ZrRuMnAl (F-43m), -0.8% strain applied along the [001] axis | r²SCAN | magnetic moment per atom: 0.86 μB per atom
CeAuOS (Cmme), +3.6% shear strain between [010] and [001] | PBEsol+SOC | magnetic moment per atom: 0.20 μB per atom
CrPt5 (Pm) | r²SCAN | magnetic moment per atom: 0.00 μB per atom
TmMn2Sn2 (I4/mmm), in the unit cell of TmMn2Ge2 | LDA+U | magnetic moment per atom: 0.92 μB per atom
Ba2UCrO6 (Fm-3m) | HSE06 | magnetic moment per atom: 0.40 μB per atom
CoIn4Cu5 (P3m1), in the unit cell of CoAg4Cu5 | SOGGA | magnetic moment per atom: 0.11 μB per atom
Pr2Ti2O5S2 (I4/mmm) | PBEsol+SOC | magnetic moment per atom: 0.35 μB per atom
MoCo2 (I41/amd), in the unit cell of TaCo2 | SOGGA | magnetic moment per atom: 0.24 μB per atom
Fe3As (P63/mmc), spins parallel | WC | magnetic moment per atom: 1.57 μB per atom
BaCaRuInO6 (F-43m), in the unit cell of BaCaRuAlO6 | rVV10 | magnetic moment per atom: 0.30 μB per atom
Mn3Pd4 (C2/m) | PBEsol+SOC (remark: not the ground state) | magnetic moment per atom: 1.89 μB per atom
CrCdO6I (P-31m) | MS-B86bl (remark: doubtful) | magnetic moment per atom: 0.11 μB per atom
CaCo3SiGe3O12 (R-3) | LDA+U | magnetic moment per atom: 0.45 μB per atom
Mo2IrCo5 (Amm2) | LDA | magnetic moment per atom: 0.13 μB per atom
FeCoPd4Ni5 (Cm), -1.5% biaxial strain parallel to (001) | r²SCAN | magnetic moment per atom: 0.91 μB per atom
MnFe3C4 (Pmm2), in the unit cell of MnFe3B4 | HISS (remark: doubtful: a control may not isolate what it is meant to, or may not be quite as described) | magnetic moment per atom: 1.10 μB per atom